DFT results

At the PBEsol level, Si: silicon with 3 As added and 2 Si removed, in charge state +2, structure f820eb shows an energy referenced to the starting point of -0.52 eV.